Relaxed structures from a DFT study of these cases:
- a Ge dangling bond (backed by three O) with added OH near the interface of nitrided GeO2 on Ge(001)
- a Ge dangling bond (backed by three O) near the interface of nitrided GeO2 on Ge(001)

They can include metastable forms and reference structures, such as a clean host or a free molecule. Learned potentials proposed many of the starting structures, and made any amorphous part.

A periodic cell (Ge125H4N8O57), relaxed in r2SCAN:
194
Lattice="11.3532 0 0 0 11.3532 0 0.4159 -0.037 28.0251" pbc="T T T"
O 5.454 0.099 0.223
O 5.656 5.46 0.184
O 0.129 6.203 0.216
Ge 6.941 6.553 0.794
Ge 4.498 10.05 0.791
Ge 1.183 0.933 0.854
Ge 10.642 10.59 0.949
Ge 9.552 3.569 1.048
Ge 4.461 4.398 0.992
Ge 1.5 7.076 1.029
Ge 7.7 1.934 1.211
Ge 5.882 8.458 2.069
Ge 0.163 2.733 2.208
Ge 8.618 5.527 2.245
Ge 0.158 8.686 2.249
Ge 8.794 0.068 2.319
Ge 2.932 11.263 2.256
Ge 5.799 2.852 2.377
Ge 2.944 5.67 2.386
Ge 10.062 7.1 3.546
Ge 7.313 9.873 3.552
Ge 4.37 1.353 3.659
Ge 1.537 4.17 3.673
Ge 4.434 7.152 3.657
Ge 10.148 1.433 3.814
Ge 7.209 4.269 3.813
Ge 1.595 9.91 3.792
Ge 0.123 5.663 5.02
Ge 8.675 8.48 5.049
Ge 5.859 11.284 5.011
Ge 2.969 2.778 5.103
Ge 5.811 5.735 5.142
Ge 3.032 8.496 5.145
Ge 0.187 -0.007 5.186
Ge 8.674 2.843 5.166
Ge 7.25 1.361 6.491
Ge 4.389 4.244 6.495
Ge 10.091 4.287 6.531
Ge 1.577 7.034 6.485
Ge 7.257 7.128 6.537
Ge 4.456 9.928 6.523
Ge 10.092 9.894 6.513
Ge 1.584 1.408 6.589
Ge 5.827 2.809 7.884
Ge 2.985 5.641 7.944
Ge 8.678 5.702 7.931
Ge 0.174 8.471 7.902
Ge 3.027 11.331 7.943
Ge 8.675 11.325 7.93
Ge 0.151 2.854 7.958
Ge 5.843 8.52 7.972
Ge 4.426 1.407 9.338
Ge 7.242 4.257 9.293
Ge 10.111 7.096 9.35
Ge 1.608 9.877 9.332
Ge 10.079 1.417 9.371
Ge 1.578 4.239 9.385
Ge 4.409 7.074 9.376
Ge 7.274 9.933 9.372
Ge 0.183 11.298 10.725
Ge 5.845 0.007 10.751
Ge 3.011 2.801 10.766
Ge 8.634 2.887 10.75
Ge 5.851 5.641 10.765
Ge 0.171 5.691 10.769
Ge 3.003 8.491 10.823
Ge 8.695 8.505 10.764
Ge 1.613 1.332 12.153
Ge 7.19 1.482 12.157
Ge 4.432 4.21 12.183
Ge 10.059 4.326 12.165
Ge 1.57 7.059 12.25
Ge 7.284 7.08 12.176
Ge 4.479 9.933 12.201
Ge 10.128 9.898 12.175
Ge 8.672 0.063 13.431
Ge 11.471 2.792 13.412
Ge 3.035 5.597 13.602
Ge 5.903 8.493 13.611
Ge 3.077 11.332 13.641
Ge 5.768 2.809 13.703
Ge 8.69 5.76 13.685
Ge 11.477 8.461 13.683
Ge 10.047 1.456 14.856
Ge 1.519 4.097 14.854
Ge 7.352 10.038 14.906
Ge 7.279 4.244 15.001
Ge 4.466 7.051 14.995
Ge 1.644 9.886 14.991
Ge 4.378 1.373 15.245
Ge 9.993 7.207 15.289
Ge 11.562 0.089 16.148
Ge 0.34 5.695 16.24
Ge 8.729 2.864 16.34
Ge 6.021 5.795 16.406
Ge 2.765 8.134 16.351
Ge 2.519 2.549 16.505
Ge 9.052 9.268 16.501
Ge 5.973 11.28 16.498
O 1.693 6.762 16.571
O 7.233 7.025 16.912
N 1.213 1.334 17.185
H 9.662 3.703 17.204
N 10.455 10.319 17.181
O 4.956 10.16 17.446
Ge 7.237 1.601 17.775
O 11.528 4.773 17.779
O 5.715 2.507 18.033
N 2.955 3.619 18.003
O 5.367 5.283 17.973
O 3.186 8.22 18.064
N 8.076 9.396 18.103
Ge 7.329 7.782 18.508
Ge 4.691 3.796 18.599
Ge 4.554 9.03 18.724
Ge 1.559 0.645 18.828
Ge 1.549 4.456 18.844
Ge 11.108 9.625 18.774
O 1.387 10.247 18.788
O 11.225 7.884 18.869
O 3.228 0.945 19.223
O 5.749 7.864 19.209
N 8.214 1.146 19.316
O 8.395 6.862 19.5
Ge 8.442 10.637 19.468
O 1.904 5.993 19.589
O 8.584 4.038 19.813
O 0.443 0.951 20.131
O 10.038 10.192 20.057
O 0.951 3.601 20.235
Ge 0.517 6.891 20.17
O 4.811 3.826 20.349
O 4.16 9.733 20.266
Ge 3.941 0.06 20.563
Ge 8.469 2.463 20.632
Ge 8.893 5.603 20.567
O 7.202 10.128 20.576
O 5.423 0.939 20.749
O 10.598 5.876 20.843
Ge 11.644 2.323 21.186
Ge 5.405 2.56 21.414
O 1.189 7.876 21.435
O 9.939 2.371 21.605
O 7.117 2.716 21.767
O 2.879 0.141 21.929
O 8.028 5.68 22.095
Ge 7.26 9.993 22.308
H 5.064 9.445 22.4
O 8.154 8.502 22.534
O 1.24 2.271 22.672
O 4.229 2.58 22.736
O 5.616 10.062 22.903
Ge 2.813 1.541 22.976
O 5.695 7.207 22.965
O 8.188 11.291 23.026
Ge 7.437 7.011 23.057
Ge 1.537 7.435 23.083
O 1.648 5.658 23.271
O 3.102 8.099 23.52
O 11.565 8.27 23.888
Ge 4.5 7.302 24.239
O 2.979 0.875 24.573
O 4.183 5.619 24.628
Ge 8.537 -0.012 24.749
Ge 2.51 5.128 24.74
O 7.762 6.869 24.745
O 9.348 1.503 25.108
O 9.399 9.854 25.135
O 2.585 3.454 25.247
Ge 11.081 9.354 25.168
O 0.468 10.949 25.193
H 7.133 4.075 25.281
O 6.952 11.238 25.529
N 8.099 4.181 25.566
O 10.349 5.848 25.684
O 4.937 8.142 25.714
Ge 2.057 0.006 25.78
O 1.792 6.266 25.848
Ge 8.605 5.874 25.885
O 2.647 9.754 26.107
O 5.036 1.932 26.154
Ge 8.873 2.726 26.304
Ge 3.424 2.553 26.557
Ge 11.609 6.636 26.574
O 11.334 8.376 26.61
Ge 6.332 0.927 26.798
Ge 3.896 8.851 26.952
N 2.259 1.22 27.133
O 10.207 3.361 27.277
N 7.733 1.867 27.428
O 8.338 6.782 27.369
H 10.465 10.293 27.601
O 3.688 3.713 27.846
O 3.105 7.558 27.85

A periodic cell (Ge125H4N8O57), relaxed in r2SCAN:
194
Lattice="11.3532 0 0 0 11.3532 0 0.4159 -0.037 28.0251" pbc="T T T"
O 5.545 0.032 0.15
O 5.682 5.467 0.187
O 0.149 6.202 0.21
Ge 6.962 6.563 0.801
Ge 4.531 10.043 0.765
Ge 1.21 0.95 0.857
Ge 10.675 10.599 0.947
Ge 4.485 4.404 0.991
Ge 1.533 7.072 1.006
Ge 9.578 3.579 1.056
Ge 7.734 1.929 1.201
Ge 5.9 8.461 2.072
Ge 0.186 2.739 2.217
Ge 8.642 5.535 2.247
Ge 0.196 8.688 2.232
Ge 2.974 11.273 2.237
Ge 8.823 0.067 2.319
Ge 5.829 2.852 2.363
Ge 2.966 5.673 2.383
Ge 10.095 7.105 3.539
Ge 7.337 9.874 3.551
Ge 4.401 1.356 3.655
Ge 1.562 4.174 3.676
Ge 4.456 7.151 3.659
Ge 10.171 1.432 3.818
Ge 7.234 4.267 3.808
Ge 1.631 9.914 3.776
Ge 0.146 5.664 5.021
Ge 8.702 8.479 5.044
Ge 5.883 11.283 5.011
Ge 2.994 2.777 5.1
Ge 5.833 5.73 5.14
Ge 3.054 8.497 5.143
Ge 8.695 2.841 5.167
Ge 0.216 11.341 5.179
Ge 7.271 1.358 6.493
Ge 4.412 4.24 6.497
Ge 10.113 4.285 6.531
Ge 1.599 7.034 6.485
Ge 7.281 7.123 6.533
Ge 4.478 9.925 6.523
Ge 10.118 9.891 6.511
Ge 1.608 1.403 6.586
Ge 5.847 2.803 7.888
Ge 3.004 5.637 7.944
Ge 8.697 5.696 7.933
Ge 0.194 8.465 7.905
Ge 3.047 11.325 7.944
Ge 8.697 11.32 7.929
Ge 0.172 2.847 7.956
Ge 5.864 8.513 7.97
Ge 4.445 1.4 9.341
Ge 7.26 4.25 9.296
Ge 1.627 9.869 9.335
Ge 10.099 1.41 9.372
Ge 1.598 4.233 9.386
Ge 4.429 7.067 9.377
Ge 10.13 7.088 9.352
Ge 7.293 9.925 9.371
Ge 0.199 11.288 10.728
Ge 5.862 -0.004 10.754
Ge 3.027 2.791 10.768
Ge 8.651 2.877 10.753
Ge 5.867 5.631 10.768
Ge 0.189 5.681 10.772
Ge 3.019 8.48 10.827
Ge 8.71 8.495 10.766
Ge 1.628 1.321 12.155
Ge 7.208 1.47 12.162
Ge 4.446 4.2 12.187
Ge 10.076 4.315 12.17
Ge 7.3 7.068 12.179
Ge 4.494 9.921 12.206
Ge 10.142 9.887 12.18
Ge 1.585 7.048 12.256
Ge 8.687 0.049 13.44
Ge 11.483 2.776 13.416
Ge 3.047 5.581 13.61
Ge 5.917 8.477 13.616
Ge 3.088 11.319 13.646
Ge 5.781 2.795 13.704
Ge 8.706 5.748 13.691
Ge 11.485 8.446 13.689
Ge 10.062 1.442 14.867
Ge 1.529 4.079 14.862
Ge 7.361 10.023 14.913
Ge 7.293 4.229 15.003
Ge 4.479 7.036 15.003
Ge 1.649 9.874 14.996
Ge 4.388 1.361 15.248
Ge 10.001 7.196 15.304
Ge 11.572 0.074 16.166
Ge 0.345 5.673 16.249
Ge 8.737 2.848 16.348
Ge 2.767 8.118 16.346
Ge 6.038 5.778 16.411
Ge 2.53 2.532 16.515
Ge 9.053 9.261 16.521
Ge 5.976 11.263 16.499
O 1.707 6.736 16.559
O 7.258 6.999 16.919
N 1.232 1.313 17.202
H 9.668 3.689 17.214
N 10.454 10.312 17.199
O 4.948 10.152 17.443
Ge 7.245 1.577 17.781
O 11.544 4.749 17.791
O 5.713 2.467 18.04
N 2.974 3.613 18.002
O 5.401 5.252 17.98
O 3.17 8.216 18.058
N 8.063 9.386 18.12
Ge 7.321 7.765 18.513
Ge 4.707 3.772 18.602
Ge 4.54 9.021 18.722
Ge 11.101 9.616 18.794
O 1.379 10.238 18.82
Ge 1.56 0.635 18.856
Ge 1.571 4.447 18.854
O 11.211 7.871 18.86
O 5.731 7.842 19.183
O 3.217 0.938 19.286
N 8.204 1.122 19.333
O 8.378 6.864 19.533
Ge 8.424 10.614 19.496
O 1.905 5.994 19.59
O 8.539 4.021 19.809
O 0.406 0.955 20.127
O 10.023 10.167 20.077
Ge 0.5 6.872 20.158
O 1.032 3.574 20.259
O 4.138 9.701 20.263
O 4.831 3.799 20.351
Ge 3.933 0.011 20.607
Ge 8.462 2.449 20.639
Ge 8.882 5.579 20.567
O 7.198 10.109 20.633
O 5.416 0.891 20.796
O 10.598 5.817 20.8
Ge 11.646 2.323 21.192
Ge 5.403 2.528 21.42
O 1.128 7.875 21.43
O 9.941 2.412 21.602
O 7.115 2.678 21.786
O 2.869 0.112 21.971
O 8.049 5.659 22.112
Ge 7.373 9.992 22.354
O 8.226 8.474 22.546
O 1.225 2.248 22.69
O 4.224 2.57 22.739
O 5.713 7.217 22.907
Ge 2.806 1.535 22.985
Ge 7.444 7.005 23.047
O 8.402 11.28 22.985
Ge 1.517 7.45 23.072
O 5.795 10.096 23.105
O 1.653 5.676 23.263
O 3.066 8.143 23.503
O 11.548 8.277 23.897
H 5.893 10.569 23.949
Ge 4.507 7.379 24.156
O 3.005 0.884 24.59
O 4.198 5.701 24.604
Ge 8.641 0.046 24.72
Ge 2.542 5.166 24.724
O 7.729 6.867 24.747
O 9.432 1.559 25.099
O 2.638 3.488 25.227
Ge 11.097 9.362 25.185
O 9.417 9.894 25.207
O 0.485 10.96 25.179
H 7.142 4.08 25.303
O 6.978 0.007 25.387
N 8.103 4.198 25.597
O 4.94 8.242 25.632
O 10.343 5.869 25.678
Ge 2.062 0.025 25.791
O 1.794 6.272 25.843
Ge 8.6 5.899 25.888
O 5.059 1.943 26.165
O 2.627 9.775 26.162
Ge 8.917 2.755 26.307
Ge 3.441 2.575 26.548
Ge 11.614 6.637 26.571
O 11.349 8.38 26.623
Ge 6.375 0.943 26.767
Ge 3.909 8.849 26.932
N 2.264 1.254 27.13
O 10.241 3.393 27.285
N 7.797 1.836 27.408
O 8.344 6.813 27.369
H 10.497 10.322 27.596
O 3.712 3.731 27.84
O 3.151 7.531 27.823

A periodic cell (Ge125H4N8O57), relaxed in HSE06:
194
Lattice="11.3532 0 0 0 11.3532 0 0.4159 -0.037 28.0251" pbc="T T T"
O 5.554 0.009 0.147
O 5.664 5.473 0.224
O 0.134 6.226 0.234
Ge 6.952 6.562 0.812
Ge 4.536 10.037 0.772
Ge 1.203 0.941 0.86
Ge 4.479 4.403 1.016
Ge 1.516 7.082 1.03
Ge 10.666 10.593 0.968
Ge 9.565 3.57 1.076
Ge 7.716 1.927 1.212
Ge 5.894 8.454 2.086
Ge 0.177 2.726 2.226
Ge 2.97 11.267 2.239
Ge 8.808 0.065 2.327
Ge 8.635 5.533 2.255
Ge 0.184 8.69 2.264
Ge 5.82 2.855 2.386
Ge 2.953 5.674 2.395
Ge 10.08 7.104 3.553
Ge 7.326 9.871 3.559
Ge 4.387 1.354 3.663
Ge 1.547 4.172 3.682
Ge 4.446 7.15 3.669
Ge 10.159 1.429 3.824
Ge 7.229 4.269 3.82
Ge 1.628 9.918 3.789
Ge 0.132 5.662 5.027
Ge 5.871 11.281 5.015
Ge 2.98 2.777 5.105
Ge 5.822 5.729 5.147
Ge 8.688 8.478 5.054
Ge 8.688 2.84 5.173
Ge 3.047 8.497 5.152
Ge 0.206 11.342 5.186
Ge 7.259 1.358 6.493
Ge 4.399 4.24 6.499
Ge 10.103 4.285 6.537
Ge 1.587 7.033 6.486
Ge 7.267 7.124 6.54
Ge 4.469 9.926 6.529
Ge 10.107 9.891 6.514
Ge 1.595 1.405 6.592
Ge 5.834 2.803 7.886
Ge 2.991 5.638 7.944
Ge 8.685 5.696 7.935
Ge 0.182 8.465 7.905
Ge 3.035 11.325 7.945
Ge 8.686 11.321 7.929
Ge 0.159 2.848 7.961
Ge 5.851 8.514 7.975
Ge 4.433 1.402 9.339
Ge 7.247 4.25 9.294
Ge 1.614 9.87 9.333
Ge 10.084 1.412 9.373
Ge 1.585 4.235 9.385
Ge 4.414 7.068 9.377
Ge 10.118 7.089 9.352
Ge 7.282 9.928 9.371
Ge 0.184 11.289 10.723
Ge 5.85 -0.001 10.75
Ge 3.014 2.793 10.764
Ge 8.636 2.879 10.753
Ge 5.853 5.632 10.764
Ge 0.176 5.681 10.771
Ge 3.005 8.482 10.825
Ge 8.698 8.497 10.761
Ge 1.613 1.324 12.147
Ge 7.191 1.473 12.161
Ge 4.435 4.2 12.18
Ge 10.059 4.318 12.167
Ge 7.287 7.071 12.17
Ge 4.48 9.925 12.198
Ge 10.129 9.889 12.173
Ge 1.572 7.048 12.253
Ge 8.674 0.051 13.433
Ge 11.467 2.776 13.408
Ge 3.037 5.581 13.601
Ge 5.904 8.483 13.602
Ge 3.074 11.326 13.633
Ge 5.763 2.796 13.701
Ge 8.689 5.751 13.682
Ge 11.468 8.447 13.678
Ge 1.517 4.08 14.85
Ge 10.049 1.441 14.863
Ge 7.345 10.027 14.904
Ge 7.277 4.231 14.994
Ge 4.474 7.038 14.985
Ge 1.637 9.877 14.974
Ge 4.366 1.366 15.242
Ge 9.981 7.2 15.288
Ge 11.559 0.065 16.156
Ge 0.334 5.684 16.222
Ge 8.723 2.85 16.339
Ge 2.758 8.125 16.317
Ge 6.025 5.782 16.4
Ge 2.503 2.53 16.51
O 1.68 6.762 16.512
Ge 9.034 9.258 16.511
Ge 5.959 11.267 16.487
O 7.245 6.989 16.924
N 1.226 1.294 17.185
H 9.65 3.693 17.209
N 10.447 10.29 17.173
O 4.962 10.15 17.442
Ge 7.221 1.585 17.765
O 11.536 4.756 17.752
O 5.339 5.248 17.937
O 5.699 2.486 18.008
N 2.939 3.594 18.007
O 3.163 8.23 18.021
N 8.064 9.378 18.119
Ge 7.312 7.764 18.507
Ge 4.678 3.769 18.583
Ge 4.526 9.019 18.703
Ge 1.551 0.621 18.835
Ge 1.536 4.443 18.837
Ge 11.08 9.614 18.776
O 1.354 10.233 18.791
O 11.185 7.879 18.885
O 5.72 7.85 19.158
O 3.201 0.913 19.273
N 8.172 1.125 19.314
O 8.335 6.847 19.536
Ge 8.409 10.622 19.48
O 1.865 5.984 19.577
O 8.539 4.021 19.819
O 10.014 10.202 20.042
O 0.428 0.949 20.119
O 0.928 3.586 20.217
Ge 0.481 6.873 20.167
O 4.127 9.701 20.238
O 4.82 3.786 20.326
Ge 3.918 0.003 20.595
Ge 8.444 2.443 20.622
Ge 8.863 5.58 20.571
O 7.215 10.129 20.645
O 5.387 0.895 20.782
O 10.568 5.843 20.808
Ge 11.626 2.314 21.171
Ge 5.384 2.525 21.404
O 1.131 7.848 21.442
O 9.922 2.367 21.573
O 7.094 2.669 21.757
O 2.87 0.106 21.965
O 8.028 5.663 22.108
Ge 7.387 9.994 22.36
O 8.211 8.468 22.544
O 1.228 2.253 22.648
O 4.202 2.563 22.712
O 5.711 7.212 22.939
Ge 2.792 1.528 22.968
O 8.413 11.266 23.011
Ge 7.439 7.003 23.052
Ge 1.51 7.442 23.084
O 5.82 10.106 23.119
O 1.635 5.677 23.303
O 3.06 8.119 23.518
O 11.554 8.286 23.902
H 5.92 10.579 23.959
Ge 4.497 7.365 24.174
O 2.967 0.903 24.579
O 4.181 5.692 24.608
Ge 8.641 0.044 24.74
Ge 2.532 5.161 24.749
O 7.758 6.861 24.739
O 9.418 1.556 25.131
Ge 11.097 9.362 25.189
O 9.426 9.904 25.226
O 0.491 10.949 25.194
O 2.638 3.495 25.266
H 7.156 4.084 25.278
O 6.984 0.011 25.405
N 8.1 4.201 25.618
O 10.337 5.877 25.717
O 4.919 8.213 25.655
Ge 2.061 0.036 25.793
Ge 8.596 5.9 25.9
O 1.786 6.244 25.88
O 5.033 1.904 26.182
O 2.67 9.809 26.156
Ge 8.902 2.757 26.326
Ge 3.435 2.569 26.571
Ge 11.614 6.641 26.593
O 11.362 8.38 26.616
Ge 6.37 0.938 26.778
Ge 3.904 8.85 26.944
N 2.252 1.253 27.138
O 10.216 3.39 27.31
N 7.773 1.851 27.423
O 8.307 6.811 27.372
H 10.493 10.281 27.622
O 3.107 7.573 27.847
O 3.729 3.697 27.872
